| formula | symmetry | case | functional | remark | relaxed cleavage energy (sum over both faces) [J/m^2] |
|---|---|---|---|---|---|
| Cu (copper) | Fm-3m | (111) cleavage with Sn replacing Cu atoms at the fracture plane, 1 Sn per 4 primitive in-plane unit cells (planar density 4.52 × 10¹⁴ cm⁻²), electrically neutral cell, fracture plane between layers initially 2.06 Å apart | r²SCAN+rVV10 on r²SCAN geometries | not checked against measurements | 2.55 |